DFT results

compound & space group & case & functional & remark & result \\
\hline
monoclinic SrAl₂O₄ & - & - & r2SCAN meta-GGA & without LO-TO splitting & maximum zone-center phonon frequency (no LO-TO splitting) 898 cm-1 \\
zinc-blende GaBi & - & hydrogen interstitial & r2SCAN+rVV10 & - & single-atom hydrogen binding energy in the host -1.10 eV; change in cell volume induced by one extra hydrogen atom -4.1 Å³; change in total cell magnetisation on addition of one hydrogen atom 0.00 μ_B \\
CoB & Pnma & - & r2SCAN meta-GGA & - & net spin moment 0.00 Bohr magnetons per atom \\
MgZr₆₃ & Im3̄m & - & r2SCAN meta-GGA & - & cell volume per atom 23.1 Å³ per atom \\
Sb₄As₂Se₃ & P3̄m1 & - & r2SCAN+rVV10 & - & crystal density 5.96 g/cc; energy relative to the most stable decomposition products 24 meV/atom; crystal binding energy relative to isolated atoms 2.97 eV per atom; DOS at the Fermi level 0.08 per eV per atom \\
Sr₂F₅ & C2/m & - & r2SCAN meta-GGA & - & crystal density 3.87 g/cc; energy relative to the most stable decomposition products 33 meV/atom; crystal binding energy relative to isolated atoms 4.75 eV per atom \\
CsPt(101̄0) slab & P6₃/mmc & - & r2SCAN meta-GGA & - & surface energy γ 0.24 J/m² \\
Bi₈Se₃S₉ & P1̄ & - & HSE06+D3 & - & computed lowest direct bandgap 1.67 eV; bandgap calculated with spin–orbit coupling (SOC) 1.17 eV; crystal density 7.51 g/cc; energy relative to the most stable decomposition products 3 meV/atom \\
LaTaO₄ & P4/nbm & - & HSE06 hybrid DFT & - & E_form -3.32 eV per atom \\
Ba₁₀Bi₄O₃ & I4/mmm & - & r2SCAN+rVV10 & - & crystal density 6.52 g/cc; energy relative to the most stable decomposition products 20 meV/atom; crystal binding energy relative to isolated atoms 4.15 eV per atom; DOS at the Fermi level 0.44 per eV per atom \\
Cu₁₆Cd₇Si₉Se₂₄S₈ & Cm & no spin & r2SCANh & - & crystal density 5.10 g/cc \\
Cs₂GeSe₄ & C2/m & - & r2SCAN+rVV10 & - & elongation of the crystal's equilibrium form 1.35; flatness of the Wulff construction 1.14; dominant facet family's share of the equilibrium crystal shape (ECS) area 32 %; Wulff-averaged surface energy 0.22 J/m²; E_f of a 5 nm nanoparticle -0.873 eV per atom; equilibrium crystal shape (ECS) sphericity Ψ 0.89 \\